Calculated properties

Q: What does r2SCAN give for Nb6Mo5Pt (Immm)?
A: The mean atomic volume is 17 Å³/atom.

Q: What does PBEsol+D3(BJ) give for Ge on the P site in AlAsInP (P-4m2, No. 115) (1 in 8)?
A: The calculated widest DOS gap near the Fermi level EF is 0.748 eV and the calculated HOMO-LUMO energy gap ΔEHL is 0.000 eV.

Q: What does LDA give for the (11-20) surface of CoNi (P-6m2) (6.1 Å film)?
A: The magnetic moment is 1.2 μB/atom.

Q: What does r2SCAN give for the (101) Al3Ni2Ru surface (P4/mmm, No. 123) (5.6 Å film)?
A: The work function φ is 4.4 eV.

Task: estimate the LDA result for a two-dimensional (2D) nanosheet of S4Se2Sn3 (R3, No. 146) (1 layer) (remark: doubtful).
Answer: ionisation energy 6.4 eV

Q: What does PBEsol give for HfPdSi (P-62m, No. 189)?
A: The minimum optical phonon frequency ω_min at the Γ point (imaginary modes negative) is 95.73 cm-1.

Task: estimate the HSE06 result for Ti on the Zr site (site 3 of 3) in C2HfN2Zr3 (Pmm2, No. 25) (1 in 12).
Answer: N(E) within ~0.4 eV of EF 0.191 states/eV per atom

Task: estimate the LDA result for Ca2GaGeIr2 (P4mm, No. 99).
Answer: N(E) within ~0.4 eV of EF 0.446 states/eV per atom

Q: What does r2SCAN+SOC give for the (100) CuGe2Hf surface (P4/nmm, No. 129) (5.6 Å film) (remark: doubtful: it includes the strain energy of another functional's geometry)?
A: The surface energy per unit area is 1.9 J m⁻².

Q: What does r2SCAN+SOC give for TaReSi (P31m)?
A: The N(E) within ~0.4 eV of EF is 0.529 states/eV per atom.

Q: What does r2SCAN give for the (110) Ga4Ir5Ru surface (P4/mmm, No. 123) (8.0 Å film)?
A: The surface energy per unit area is 1.9 J m⁻².

Task: estimate the SOGGA result for ordered LuSe0.25S0.75 (Pm-3m, No. 221).
Answer: transverse elastic wave velocity in the polycrystal 2.158 km s⁻¹ and θD^el 268.6 K

Q: What does r2SCAN+rVV10 give for the (001) IrLi2Na2O4 surface (C2/m, No. 12) (18.0 Å film)?
A: The work function φ is 2.6 eV.

Task: estimate the MS1 result for AlB2-type scandium diboride.
Answer: N(E) within ~0.4 eV of EF 0.275 states/eV per atom

Q: What does GAM give for the (11-20) Ni3Ru5 surface (P-6m2, No. 187) (6.6 Å film)?
A: The work function φ is 4.3 eV.

Q: What does r2SCAN give for the (100) surface of TiTaW4 (Cmmm) (6.7 Å film)?
A: The N(E) within ~0.2 eV of EF is 1.115 states/eV per atom.